LiIrS$_{2}$ (Pnma) was studied in DFT-r2SCAN, where its cell volume per atom equals 15.1 Å^3/atom.